First-principles data

Al2SrGe2 (space group I4/mmm) / DFT-r2SCAN / density: 4.26 g/cm³ / cohesive energy: 3.76 eV/atom / states at Fermi level: 0.119 per eV per atom
MoCoSrN3 (space group P21) / r2SCAN+rVV10 / density: 5.43 g/cm³ / energy above competing phases: 79 meV/atom / cohesive energy: 5.20 eV/atom
TiInMn2Te5 (space group P3) / r2SCAN+rVV10 / density: 5.49 g/cm³ / energy above competing phases: 54 meV/atom / cohesive energy: 3.57 eV/atom / states at Fermi level: 0.29 per eV per atom
FeTlO3 (space group R3c) / r2SCAN+U / density: 8.70 g/cm³ / energy above competing phases: 32 meV/atom